Calculated properties

ScYSe2 (space group R3m, No. 160), neutral missing Y atom, 28-atom cell by r2SCAN meta-GGA → average outward displacement of the defect's nearest neighbors 0.004 angstrom, largest atomic shift in the host crystal 0.132 angstrom
TaVC2 (space group P4mm, No. 99), neutral Ta antisite on the vanadium site (site 3 of 3), 48-atom cell by r2SCAN meta-GGA → average outward displacement of the defect's nearest neighbors 0.032 angstrom, largest atomic shift in the host crystal 0.038 angstrom
AlAg4Au (space group Cmmm, No. 65), neutral Au antisite on the Al site, 36-atom cell by r2SCAN meta-GGA → average outward displacement of the defect's nearest neighbors 0.036 angstrom, largest atomic shift in the host crystal 0.094 angstrom
SrCa5Ag6 (space group P2/m), neutral Ca vacancy (site 1 of 3), 24-atom cell by r2SCAN meta-GGA → average outward displacement of the defect's nearest neighbors 0.568 angstrom, largest atomic shift in the host crystal 1.274 angstrom
Ga2Co3Gd (space group P6/mmm, No. 191), neutral missing Ga atom, 36-atom cell by GGA-PBEsol → average outward displacement of the defect's nearest neighbors -0.077 angstrom, largest atomic shift in the host crystal 0.112 angstrom
InIr4Sr2Sb3 (space group P-4m2, No. 115), neutral missing Ir atom (site 3 of 3), 40-atom cell by r2SCAN meta-GGA → average outward displacement of the defect's nearest neighbors -0.061 angstrom, largest atomic shift in the host crystal 0.139 angstrom
Al5Ga3P2As6 (space group R3m, No. 160), neutral missing Ga atom (site 1 of 3), 48-atom cell by r2SCAN meta-GGA → average outward displacement of the defect's nearest neighbors -0.222 angstrom, largest atomic shift in the host crystal 0.228 angstrom
RbHS (space group P2_1/m, No. 11), neutral missing H atom, 36-atom cell by GGA-PBEsol → average outward displacement of the defect's nearest neighbors -0.034 angstrom, largest atomic shift in the host crystal 0.060 angstrom
CdHg5STe5 (space group Cm), neutral Te vacancy (site 3 of 5), 36-atom cell by r2SCAN meta-GGA → average outward displacement of the defect's nearest neighbors -0.222 angstrom, largest atomic shift in the host crystal 2.244 angstrom
Ba2GeBi5 (space group I4mm, No. 107), neutral missing Bi atom (12-fold site), 32-atom cell by r2SCAN meta-GGA → average outward displacement of the defect's nearest neighbors -0.035 angstrom, largest atomic shift in the host crystal 0.247 angstrom
Zn3Mg5O8 (space group Pm, No. 6), neutral missing O atom (site 3 of 8), 32-atom cell by r2SCAN meta-GGA → average outward displacement of the defect's nearest neighbors -0.056 angstrom, largest atomic shift in the host crystal 0.326 angstrom
Cd8S4SeTe3 (space group P1), neutral Cd vacancy (site 8 of 8), 32-atom cell by r2SCAN meta-GGA → average outward displacement of the defect's nearest neighbors 0.026 angstrom, largest atomic shift in the host crystal 0.195 angstrom